Calculated properties

## titanium tantalum silicide (TiTa2Si2) (space group P4/mbm)
DFT (r2SCAN) results
electric field gradient (EFG) V_zz at titanium nuclei: -0.96 ×10²¹ V/m²
quadrupole asymmetry parameter for titanium: 0.00
unsigned quadrupole coupling constant (QCC) of Ti: 5.71 MHz
highest NQR transition frequency for Ti: 1.22 MHz
electric field gradient (EFG) V_zz at tantalum nuclei: -4.14 ×10²¹ V/m²
quadrupole asymmetry parameter for tantalum: 0.32

## F7O5V4 (space group P1)
r²SCAN+U results
formation energy from the elements: -2.77 eV/atom

## Bi2NSSr6 (space group Fm-3m)
r²SCAN+rVV10 results
interband ε_2 at 3 eV: 12
interband ε_2 at 5 eV: 3.0

## intermetallic Sr2NiPd3Sn4 (space group P-4m2)
DFT (r2SCAN) results
unsigned quadrupole coupling constant (QCC) of Ni: 1.38 MHz
highest NQR transition frequency for Ni: 0.691 MHz